DFT results

Crystal; Space group; Case; Theory; Remark; Result; measured
trigonal Zn2CaSb2(11-20) surface; P-3m1, #164; d_slab = 8.8 Å; PBE; -; E_vac − E_VBM 3.96 eV; -
PdPtCd4Zn2; Pmm2; neutral Pd-on-Zn antisite (next to 8 Cd, 2 Pt and 2 Zn), 32-atom cell, from the pure elements; PBE; -; formation energy E_f -0.78 eV; -
tetragonal HfBa2O4(001) surface; I4/mmm, #139; d_slab = 6.8 Å; PBE; -; electron affinity χ 1.08 eV; -
RuNiAl2; P4/mmm; (110) surface, 8.5 Å film; vdW-DF-cx; doubtful: it includes the strain energy of another functional's geometry; surface formation energy 2.43 J m⁻²; -
monoclinic ordered WS1.5Se0.5; Pm, #6; isolated sheet, 2L; r2SCAN+rVV10; -; direction-averaged hole mass mh (harmonic mean) 1.017 mₑ; -
ScGe2SbTe5; P3m1; neutral Te vacancy (next to 3 Sc), 36-atom cell, from the pure elements; PET-OMat-S (machine-learned potential); doubtful: it includes the strain energy of another functional's geometry; formation energy E_f 2.29 eV; -
trigonal In2Al3GaN6; P3m1, #156; -; HSE06; -; "computed largest energy gap near the Fermi level 1.920 eV; computed electronic gap between occupied and empty levels 1.920 eV"; -
AlB2-type Al2Th; -; neutral interstitial Th (Th_i), 36 atoms/cell; PBEsol; -; electronic DOS in a window of about ±0.4 eV centered on the Fermi energy 0.618 states/eV per atom; -
monoclinic Al2Ga3InN6; Pm, #6; -; HSE06; -; "computed largest energy gap near the Fermi level 2.703 eV; computed electronic gap between occupied and empty levels 2.703 eV"; -
tetragonal NbVO4(110) surface; I41md, #109; d_slab = 7.0 Å; HSE06; doubtful: this k-mesh is coarse for a metal; electron affinity χ 4.33 eV; -
monoclinic VHfTe4; P2/m, #10; isolated sheet, 2L; PBE+D3(BJ); -; work function 4.84 eV; -
Cr2S3; R-3; -; LDA; -; "lattice parameter a 5.673 Å; c-axis lattice parameter 15.96 Å"; a = 5.939, c = 16.65 Å (rhombohedral)